Calculated properties

When Ge substituting for In (site 1 of 3) in In3Ga2AlN6 (Cm) (1 in 9) is calculated with DFT-r2SCAN, the lattice parameter a is 12.30 Å, the b-axis lattice constant is 3.323 Å, the lattice parameter c is 7.919 Å, the mean dopant-site bond length (CN = 4) is 1.886 Å and the relative change in volume per atom is -1.394 %.
We ran rSCAN on ordered In0.5Al1.5BP3 (Cm, monoclinic) and found that its calculated band gap is 0.60 eV.
We ran DFT-PBE on HgSe (P3_221, trigonal) and found that its formation energy is -0.21 eV/atom. When HgSe (sphalerite, F-43m) is measured, the formation enthalpy is -0.304 eV/atom.
When a neutral C vacancy (site 1 of 2) in C (R-3m) (36-atom cell, from the pure elements) is calculated with LCBOP (force field) (remark: doubtful: it includes the strain energy of another functional's geometry), the E_form is 7.91 eV.
When Zn2Cu5(001) surface (C2/m, monoclinic) (11.6 Å thick layer) is calculated with DFT-PBEsol, the avg. NN distance r_NN is 2.483 Å, the film thickness (nucleus to nucleus) is 10.61 Å and the minimum atomic pair distance r_min is 2.440 Å.
We ran DFT-PBE on corundum-type In2O3(0001) surface (4.9 Å thick layer) and found that its avg. NN distance r_NN is 2.053 Å, its film thickness (nucleus to nucleus) is 3.183 Å and its minimum atomic pair distance r_min is 2.020 Å.
When the point defect Hf_{Ti} (q = 0) in Ti2HfN3 (I4/mmm, tetragonal) (30-atom simulation cell, with respect to the elemental phases) is calculated with PET-OMat-S (machine-learned potential), the E_form is -0.02 eV.
When the point defect Pt_{Au} in AuIrMo6 (Pm-3, cubic) (1 out of 4) is calculated with r²SCAN+D3(BJ)-ATM (remark: doubtful: the average over energy may be far from the value at the Fermi level itself, and can even change the other way), the mean density of states in a window of roughly ±0.4 eV centred on E_F is 0.998 states/eV per atom.
When δ-SnAu(10-10) surface (P6_3/mmc, hexagonal) (7.6 Å thick layer) is calculated with DFT-PBE, the mean density of states in a window of roughly ±0.2 eV centred on E_F is 0.561 states/eV per atom.
When a free-standing 2D crystal of GaS (R3m, rhombohedral) (4-layer) is calculated with PBE+D3(BJ) (remark: doubtful), the electron affinity χ is 3.90 eV.
When In5GaAl2P8 (Fmm2) is calculated with DFT-PBEsol, the formation energy is -0.31 eV/atom.
We ran DFT-PBE on a free-standing 2D crystal of WSeTe (P6_3mc, hexagonal) (layer number N = 1) and found that its calculated smallest direct gap is 1.490 eV.
When the (010) surface of BaSrBi (Imm2) (5.3 Å film) is calculated with DFT-PBE, the E_vac − E_VBM is 0.27 eV.
We ran r²SCAN+D3(BJ) on HfZrSe3Te (P3m1) and found that its lattice parameter a is 3.815 Å and its lattice parameter c is 12.68 Å.
We ran DFT-PBE on the point defect Vac_{Ge} (q = 0) (site 1 of 2) in Ge2SiN4 (Cc, monoclinic) (28-atom simulation cell, with respect to the elemental phases) (remark: doubtful: it includes the strain energy of another functional's geometry) and found that its E_form is 7.05 eV.
We ran DFT-PBEsol on GdCoNi4 (Cmmm) and found that its mean density of states in a window of roughly ±0.4 eV centred on E_F is 1.172 states/eV per atom, its spin polarization near the Fermi level is -43.72 %, its maximum spin magnetic moment on a single atom is 6.718 Bohr magnetons and its energy relative to the composition-weighted average of GdCo5 and GdNi5 in their P6/mmm forms is 11.83 meV per atom.